DFT results

1. (110) Mo1 Rh4 Zr5 surface in P4/mmm, d_slab = 4.7 Å: r²SCAN (remark: doubtful) density of states N(E) averaged over approximately EF ± 0.2 eV 0.893 states/eV per atom
2. (100) B1 Cr2 surface in I4/mcm, d_slab = 5.1 Å: PBEsol density of states N(E) averaged over approximately EF ± 0.2 eV 0.810 states/eV per atom, spin polarization near the Fermi level 27.45 %, highest spin magnetic moment among all atomic sites 1.459 μ_B
3. (100) Ta1 W4 surface in I4/m, d_slab = 17.8 Å: MGGAC density of states N(E) averaged over approximately EF ± 0.2 eV 0.529 states/eV per atom
4. Se2 Te2 Ti1 Zr1 in Pm, freestanding sheet, 1 monolayer: HISS (remark: doubtful) density of states N(E) averaged over approximately EF ± 0.2 eV 0.095 states/eV per atom
5. Ga1 N1 Nb2 in P6₃/mmc: HSEsol density of states N(E) averaged over approximately EF ± 0.2 eV 0.318 states/eV per atom
6. (112̄0) Al1 Zn3 surface in R3̄m, d_slab = 7.0 Å: r²SCAN density of states N(E) averaged over approximately EF ± 0.2 eV 0.376 states/eV per atom
7. Co1 Ge2 La1, film, in (001) orientation,, thickness ~8 Å, Fe replacing the outermost Co atoms: r²SCAN (remark: doubtful) density of states N(E) averaged over approximately EF ± 0.2 eV 0.503 states/eV per atom, spin polarization near the Fermi level 2.14 %, highest spin magnetic moment among all atomic sites 2.846 μ_B
8. RuPt2Ni2Al5 in P4mm: r2SCAN+rVV10 density of states N(E) averaged over approximately EF ± 0.2 eV 0.357 states/eV per atom
9. (100) Rh1 Ru3 surface in Imm2, d_slab = 8.1 Å: r²SCAN density of states N(E) averaged over approximately EF ± 0.2 eV 1.453 states/eV per atom
10. HfOsAs in P-62m, (10-10) surface, 5.6 Å film: r²SCAN density of states N(E) averaged over approximately EF ± 0.2 eV 0.568 states/eV per atom
11. Ba1 Ge1 Ni1, film, in (001) orientation,, about 8 Å thick, orientation given in the ordered crystal's axes, with silicon in place of the outermost germanium: HISS density of states N(E) averaged over approximately EF ± 0.2 eV 0.422 states/eV per atom
12. (110) In1 Rh1 Ru1 Ti1 surface in F4̄3m, d_slab = 8.8 Å: HSE06 density of states N(E) averaged over approximately EF ± 0.2 eV 0.375 states/eV per atom
13. (010) Cs1 S1 Se2 V1 surface in P1̄, d_slab = 19.7 Å: PBEsol density of states N(E) averaged over approximately EF ± 0.2 eV 0.406 states/eV per atom, spin polarization near the Fermi level -16.04 %, highest spin magnetic moment among all atomic sites 0.423 μ_B
14. (010) Ba1 Bi3 Pt1 surface in Pmn2₁, d_slab = 13.1 Å: r2SCAN+D3(BJ) density of states N(E) averaged over approximately EF ± 0.2 eV 0.429 states/eV per atom
15. (101̄0) Ca2 Mg1 Rh3 surface in P6₃/mmc, d_slab = 4.7 Å: PBEsol density of states N(E) averaged over approximately EF ± 0.2 eV 1.147 states/eV per atom
16. (100) As1 S1 Th1 surface in P4/nmm, d_slab = 4.0 Å: HSE06 density of states N(E) averaged over approximately EF ± 0.2 eV 0.426 states/eV per atom
17. Al1 Ca1 Pt2 Si1 in P4/nmm: N12 density of states N(E) averaged over approximately EF ± 0.2 eV 0.571 states/eV per atom
18. Sc2VC2 in C2/c, (010) surface, 9.7 Å film: PBEsol density of states N(E) averaged over approximately EF ± 0.2 eV 0.795 states/eV per atom
19. Cu1 Ru1 in P6̄m2: SOGGA density of states N(E) averaged over approximately EF ± 0.2 eV 1.241 states/eV per atom, mean carrier speed at the Fermi energy 3.627 10⁵ m/s
20. Au1 In1 Sb1 in F4̄3m: r2SCAN-L density of states N(E) averaged over approximately EF ± 0.2 eV 0.569 states/eV per atom, mean carrier speed at the Fermi energy 7.806 10⁵ m/s
21. Au1 Hf1 Pd2 in P4/mmm: LDA (VWN) density of states N(E) averaged over approximately EF ± 0.2 eV 0.337 states/eV per atom, mean carrier speed at the Fermi energy 5.998 10⁵ m/s
22. Ca3Ag2Zn in P4/mmm, (101) surface, 13.8 Å film: HSE06 density of states N(E) averaged over approximately EF ± 0.2 eV 0.519 states/eV per atom
23. (110) Ir4 Ru1 surface in I4/m, d_slab = 4.3 Å: r²SCAN density of states N(E) averaged over approximately EF ± 0.2 eV 1.903 states/eV per atom
24. (010) Nb1 Pd1 Si1 surface in Pnma, d_slab = 7.5 Å: HSE06 density of states N(E) averaged over approximately EF ± 0.2 eV 0.492 states/eV per atom
25. (010) Mo2 Ni1 W3 surface in Amm2, d_slab = 8.1 Å: HISS density of states N(E) averaged over approximately EF ± 0.2 eV 0.502 states/eV per atom
26. Ca2 Mg1 Sr2 in I4/mmm: PBEsol density of states N(E) averaged over approximately EF ± 0.2 eV 1.155 states/eV per atom, VRH shear modulus G 6.49 GPa, VRH Young's modulus 17.29 GPa, elastic tensor component C11 23.26 GPa, elastic tensor component C12 13.34 GPa, elastic tensor component C13 16.46 GPa
27. (112̄0) Co1 Cu1 In3 surface in P3m1, d_slab = 8.8 Å: LDA density of states N(E) averaged over approximately EF ± 0.2 eV 0.559 states/eV per atom
28. Au3Ag7 in C2/m, (100) surface, 14.4 Å film: r²SCAN density of states N(E) averaged over approximately EF ± 0.2 eV 0.299 states/eV per atom
29. (112̄0) Cu2 Ni1 Pd1 surface in R3̄m, d_slab = 5.2 Å: r²SCAN density of states N(E) averaged over approximately EF ± 0.2 eV 0.662 states/eV per atom, spin polarization near the Fermi level -54.72 %, highest spin magnetic moment among all atomic sites 0.740 μ_B
30. (110) Mg1 Rh5 Zn4 surface in P4/mmm, d_slab = 6.4 Å: HSE06 density of states N(E) averaged over approximately EF ± 0.2 eV 0.536 states/eV per atom
31. rock-salt YS in Fm3̄m: mBEEF density of states N(E) averaged over approximately EF ± 0.2 eV 0.444 states/eV per atom, mean carrier speed at the Fermi energy 8.870 10⁵ m/s
32. La3RhAl3Ge2 in P-62m, (10-10) surface, 6.2 Å film: r2SCAN+D3(BJ)-ATM+SOC (remark: doubtful) density of states N(E) averaged over approximately EF ± 0.2 eV 0.578 states/eV per atom